First-principles data

According to vdW-DF2, SiH2(NEt2)2 adsorbed on TiN(111), with a full layer of O in the places of the next N (coverage 0.68 per nm², intact) (remark: an idealized termination; at best metastable, as a reacted form is lower in r2SCAN+rVV10; a bond of the surface opens) has a minimum N-Ti distance between adsorbate N and surface Ti of 2.18 Å.